Calculated properties

BiInO$_{2}$S (P4mm) by PBEsol (remark: without LO-TO splitting) → highest optical phonon frequency at Γ 522 cm⁻¹
PbSi$_{4}$C (Imm2), -1.2% uniaxial deformation along [010] by r²SCAN+SOC → theoretical E$_{gap}$ 0.00 eV
ZrTa$_{2}$Ge$_{2}$Si$_{4}$ (C222) by r2SCAN → theoretical E$_{gap}$ 0.00 eV
Sc$_{3}$Co$_{2}$Ga (P4/mmm) by optB86b-vdW → DOS within ~0.2 eV of E$_{F}$ 0.519 states/eV per atom, degree of spin polarisation around E$_{F}$ 30.52 %, largest single-site spin moment (m$_{max}$) 0.624 μ_B
HfTi2InC (P4/mmm) by RPA@r²SCAN → E$_{form}$ -0.55 eV atom⁻¹
Na$_{2}$MnSnS$_{4}$ (I$\bar{4}$) by HSE06 → average volume per atom 26.0 Å3/atom
BeCd3Te2Se2 (Cmm2) by MS2 (remark: doubtful: it includes the strain energy of another functional's geometry) → E$_{form}$ -0.49 eV atom⁻¹
Ti$_{3}$Se$_{2}$ (I4/mmm), at the lattice parameters of Hf$_{3}$Se$_{2}$ by LAK → DOS within ~0.2 eV of E$_{F}$ 0.511 states/eV per atom
TaVMn$_{4}$Ga$_{2}$ (I4/mmm) by r2SCAN (remark: doubtful) → DOS within ~0.4 eV of E$_{F}$ 0.455 states/eV per atom, degree of spin polarisation around E$_{F}$ 21.43 %, frequency of the highest optical mode at Γ in the computed cell 270.8 cm⁻¹, largest single-site spin moment (m$_{max}$) 3.109 μ_B
MgScAlHfN4 (P2/m) by MS0 → energy relative to the composition-weighted average of MgSc$_{2}$HfN$_{4}$ and MgAl$_{2}$HfN$_{4}$ in their P2/m forms 73.11 meV atom⁻¹
Pd$_{3}$Pt$_{5}$In$_{4}$ (P$\bar{1}$) by r2SCAN → average distance from Pt to its 12 nearest neighbors 2.870 Å
MgZn4O5 (I4/mmm) by HSE06 → E$_{form}$ -1.69 eV atom⁻¹